Q: What does DFT-PBEsol give for a Bi atom occupying a Zn lattice site (Bi$_{\mathrm{Zn}}$) in monoclinic ZnN$_{6}$ (C2) (1 out of 6)?
A: The substitution energy is 2.39 eV.

Task: estimate the DFT-PBEsol result for Pd7Sn4Pb4 (Pm).
Answer: calculated band gap 0.00 eV

Task: estimate the DFT-r2SCAN result for Cd substituting for Ga (site 7 of 7) in Ti5Ga11 (P4mm) (9.09% Cd).
Answer: density of states within about 0.4 eV of the Fermi level 0.393 states/eV per atom

Task: estimate the DFT-r2SCAN result for a Bi atom occupying a Si lattice site (Bi$_{\mathrm{Si}}$) in tetragonal Ag$_{2}$ZnSiTe$_{4}$ (I-4) (1 out of 5).
Answer: lattice constant a 6.355 Å, lattice constant c 12.12 Å, mean distance from the doped site to its 4 nearest neighbours 2.950 Å and change in volume per atom 2.392 %

Q: What does AM05+U give for tetragonal Sr$_{2}$CuSi$_{2}$O$_{7}$ (P-42$_{1}$m)?
A: The largest spin moment on one atom is 0.728 μB.

Q: What does AM05 give for the (11-20) surface of rhombohedral Rb$_{4}$PtAs$_{2}$ (R-3m) (5.8 Å thick)?
A: The density of states within about 0.2 eV of the Fermi level is 1.132 states/eV per atom.

Q: What does DFT-HSE06 give for the (11-20) surface of trigonal ordered InP$_{0.75}$As$_{0.25}$ (P3m1) (8.4 Å thick)?
A: The calculated smallest direct gap is 2.068 eV.

Q: What does r²SCAN+SOC give for a neutral native Sb interstitial (Sb$_{\mathrm{i}}$) in tetragonal Sr$_{2}$Ag$_{4}$SbAs$_{3}$ (P-4m2) (supercell size: 30 atoms, reference: pure elements) (remark: doubtful: it includes the strain energy of another functional's geometry)?
A: The formation energy is 1.84 eV.

Task: estimate the TASK result for a N atom occupying an O lattice site (N$_{\mathrm{O}}$) (site 1 of 3) in orthorhombic MgO (Ibam) (1 out of 24).
Answer: net spin moment of the cell 0.990 μB and largest spin moment on one atom 0.577 μB

Task: estimate the GW (G0W0 from r²SCAN) result for a neutral interstitial O atom (O$_{\mathrm{i}}$) in monoclinic ScGa$_{4}$Al$_{3}$N$_{8}$ (Cm) (32-atom supercell).
Answer: calculated widest gap near the Fermi level 4.227 eV and calculated gap between filled and empty levels 4.227 eV

Q: What does TASK give for trigonal BaSrMgH$_{6}$ (P3m1)?
A: The mean electron effective mass is 0.48 m_e.

Task: estimate the DFT-PBEsol result for a Cd atom occupying an In lattice site (Cd$_{\mathrm{In}}$) (site 2 of 4) in trigonal In$_{4}$N$_{3}$P (P3m1) (1 out of 16).
Answer: density of states within about 0.4 eV of the Fermi level 0.086 states/eV per atom

Task: estimate the HISS result for the (110) surface of monoclinic HfV$_{2}$O$_{6}$ (C2/m) (6.5 Å thick).
Answer: net magnetic moment 0.22 μB/atom

Task: estimate the DFT-PBEsol result for the neutral F vacancy (V$_{\mathrm{F}}$) in trigonal NiRhF$_{6}$ (P312) (24-atom supercell) (remark: doubtful: the moment doesn't fit the electron count, so bands are partly filled on this k-mesh).
Answer: density of states within about 0.4 eV of the Fermi level 0.744 states/eV per atom, spin polarisation near the Fermi level -28.44 %, net spin moment of the cell 7.294 μB and largest spin moment on one atom 1.674 μB

Q: What does DFT-r2SCAN give for the (110) surface of Ti2Mo2Ru (I4/mmm) (6.5 Å film)?
A: The work function is 4.52 eV.

Q: What does DFT-PBEsol give for trirutile-type NiTa$_{2}$O$_{6}$?
A: The calculated widest gap near the Fermi level is 0.776 eV and the calculated gap between filled and empty levels is 0.776 eV.

Task: estimate the PBEsol+DMFT result for a Mn atom occupying a Ru lattice site (Mn$_{\mathrm{Ru}}$) in tetragonal Ru$_{2}$Ir$_{3}$Zn (P4/mmm) (x_Mn = 25%).
Answer: largest lasting moment of a d shell in the paramagnet 1.387 μB and largest instantaneous moment of a d shell 2.465 μB

Q: What does DFT-HSE06 give for the (10-11) surface of rhombohedral CdPbO$_{3}$ (R-3) (9.3 Å thick)?
A: The ionization energy is 7.40 eV.

Task: estimate the DFT-PBEsol result for the (100) surface of SrAg2Te2 (I4/mmm) (6.3 Å film).
Answer: work function 3.78 eV

Q: What does DFT-PBEsol give for a neutral O interstitial in Zr3GeO8 (I-42m) (24-atom cell, from the pure elements)?
A: The formation energy is 2.09 eV.

Task: estimate the DFT-PBEsol result for the (11-20) surface of FrPbCO3F (P-6m2) (8.1 Å film) (remark: doubtful: the cell isn't fully relaxed).
Answer: electron affinity 2.18 eV

Task: estimate the rMS-RPBEl result for a Sn atom occupying a Bi lattice site (Sn$_{\mathrm{Bi}}$) in monoclinic Cs$_{3}$Bi$_{2}$ (C2/c) (x_Sn = 25%).
Answer: density of states within about 0.4 eV of the Fermi level 0.843 states/eV per atom

Task: estimate the DFT-HSE06 result for a neutral interstitial Cu atom (Cu$_{\mathrm{i}}$) in hexagonal BaCeN$_{2}$ (P6$_{3}$/mmc) (supercell size: 32 atoms, reference: pure elements) (remark: doubtful: it includes the strain energy of another functional's geometry).
Answer: formation energy 3.22 eV

Q: What does optB88-vdW give for K substituting for Rb in ordered Cs0.75Rb0.25Br (No. 139) (sublattice concentration 1/5)?
A: The calculated widest gap near the Fermi level is 4.133 eV and the calculated gap between filled and empty levels is 4.133 eV.

Task: estimate the DFT-r2SCAN result for a Fe atom occupying a Ru lattice site (Fe$_{\mathrm{Ru}}$) in tetragonal NbRu$_{2}$Cu (P4/mmm) (1 out of 16) (remark: doubtful: the cells may be in different spin or electronic states, so their differences needn't come from the stated change).
Answer: density of states within about 0.4 eV of the Fermi level 0.724 states/eV per atom

Task: estimate the AM05 result for a Pb atom occupying a Sb lattice site (Pb$_{\mathrm{Sb}}$) in cubic Hf$_{6}$InSb (Pm-3) (1 out of 4) (remark: doubtful: it includes the strain energy of another functional's geometry).
Answer: substitution energy 1.03 eV

Q: What does DFT-r2SCAN give for the (110) surface of NiAl5 (P4/mmm) (7.9 Å film)?
A: The mean distance to the nearest neighbour is 2.614 Å, the distance between the film's outermost nuclei is 6.147 Å and the shortest distance between two atoms is 2.365 Å.

Q: What does DFT-r2SCAN give for a Ta atom occupying an Ag lattice site (Ta$_{\mathrm{Ag}}$) in chalcopyrite AgInTe$_{2}$ (x_Ta = 25%)?
A: The lattice constant a is 6.568 Å, the lattice constant c is 13.05 Å, the mean distance from the doped site to its 4 nearest neighbours is 2.647 Å and the change in volume per atom is 3.283 %.

Q: What does DFT-PBEsol give for orthorhombic MgCoAs (Pnma)?
A: The density of states within about 0.4 eV of the Fermi level is 0.595 states/eV per atom.

Q: What does DFT-PBEsol give for the neutral N vacancy (V$_{\mathrm{N}}$) in orthorhombic Sc$_{2}$InN (Cmcm) (32-atom supercell)?
A: The density of states within about 0.4 eV of the Fermi level is 0.600 states/eV per atom.

Task: estimate the N12-SX result for the (11-20) surface of hexagonal KYO$_{2}$ (P6$_{3}$/mmc) (8.6 Å thick).
Answer: calculated smallest direct gap 2.626 eV

Task: estimate the DFT-HSE06 result for the neutral Ge vacancy (V$_{\mathrm{Ge}}$) (site 1 of 3) in orthorhombic Ge$_{2}$Si (C222$_{1}$) (germanium-rich, 24 atoms/cell) (remark: doubtful: it includes the strain energy of another functional's geometry).
Answer: formation energy 3.02 eV